Computed values

mBEEF predicts that magnesium aluminate [R3m, #160] (-1.2% uniaxial strain parallel to [11-20]) has a calculated electronic band gap of 5.87 eV.
GGA-PBEsol predicts that ordered Al0.5Ga0.5Ni3 [P4/mmm, #123] has a density of states within about 0.2 eV of the Fermi energy of 0.919 states/eV per atom, a spin polarisation near the Fermi level of -38.56 % and a highest spin magnetic moment among all atomic sites of 0.247 μ_B.
r2SCAN meta-GGA gives MgGeF6 [P-31c] a strong-absorption onset (α = 10 μm⁻¹) of 7.754 eV, a 589 nm reflectivity of 2.953 %, a refractive index n (λ = 589 nm) of 1.415, a k at 589 nm of 0.000, a refractive index n (λ = 193 nm) of 1.524 and a k at 193 nm of 0.000.
SOGGA gives Pd2AuAl [P4/mmm] an elastic-constant Debye temperature TD of 294.2 K.
DFT-LDA predicts that Pt2SnSSe5 [Cm, #8] has a calculated lowest direct band-gap energy E_dir of 0.804 eV.
rev-vdW-DF2 gives zirconium ditelluride [P63mc, #186] a volume per atom of 30.6 Å³ per atom.
r2SCAN meta-GGA gives Ba2CoCrO5 [Ima2] a magnetic moment of 0.00 Bohr magnetons per atom.
HISS gives Zn2MgBa [R3m, #160] a volume per atom of 28.3 Å³ per atom.
TPSS predicts that Ir6WTa [P-6m2, #187] (remark: doubtful: it includes the strain energy of another functional's geometry) has a formation energy of -0.52 eV per atom.
PBEsol+DMFT predicts that Al3Co2Fe3 [R3m, #160] (at a pressure of 9 GPa) has a largest persistent d-electron local moment in the paramagnet of 2.214 μ_B and a largest unscreened (instantaneous) d-shell local moment of 2.535 μ_B.
GGA-PBEsol predicts that BaSiTe3 [C2/m, #12] has an average electron effective mass of 0.80 m_e.
HSE06 hybrid DFT gives PdCdIn4 [P4/mmm] a density of states within about 0.2 eV of the Fermi energy of 0.293 states/eV per atom.
GGA-PBEsol gives PtAgSr6 [R-3, #148] a volume per atom of 42.9 Å³ per atom.
GGA-PBEsol gives Ga2Ag3Sr [P6/mmm, #191] a bulk elastic modulus of 71 GPa.
GGA-PBEsol gives In3MgCd4 [R-3m, #166] a lowest zone-center optical phonon frequency (negative if imaginary) of 25.53 cm⁻¹.
r2SCAN+D3(BJ) predicts that Pt3PdTe8 [R-3m] has a volume per atom of 26.7 Å³ per atom.
r2SCAN meta-GGA predicts that BaAg2TiSSe3 [Cm] has an average distance from the Ti site to its 4 nearest neighbors of 2.368 angstrom.
HSE06+D3 gives n-butane (C4H10) (under biaxial strain of -3.6% in the (001) plane, other dimensions fixed) a calculated electronic band gap of 8.60 eV.
r2SCAN meta-GGA gives Pd4Ag2ZnGa [P4/mmm] a volume per atom of 15.1 Å³ per atom.
RS-DDH predicts that CdCaPH [P63mc, #186] has a calculated electronic band gap of 1.84 eV.
rVV10 gives manganese(II) iodide [C2/m, #12] a reciprocal of the direction-averaged inverse hole effective mass of 0.663 m_e and a highest spin magnetic moment among all atomic sites of 4.481 μ_B. Experiment gives MnI2 (trigonal, P-3m1) an ordered moment of 4.6 μB (for Mn, 1.3 K).
r2SCAN meta-GGA gives antimony trisulfide [Fddd, #70] a crystallographic density Dx of 4.120 g/cc, a mean distance to the closest neighbouring atom of 2.606 angstrom, an a-axis length of 8.452 angstrom, a lattice constant b of 11.00 angstrom, a unit-cell parameter c of 23.56 angstrom and an average distance from the Sb site to its 6 nearest neighbors of 2.784 angstrom. Experimentally, Sb2S3 (stibnite, Pnma) has a density of 4.63 g/cm³ (calculated from X-ray cell).
GGA-PBEsol gives Fe2Ni [Immm] a distance from Ni to its farthest first-shell neighbor of 2.613 angstrom.
GGA-PBEsol gives silver pyrosilicate [P2/c, #13] (+3% [010] uniaxial strain, lateral dimensions fixed) a calculated lowest direct band-gap energy E_dir of 0.494 eV.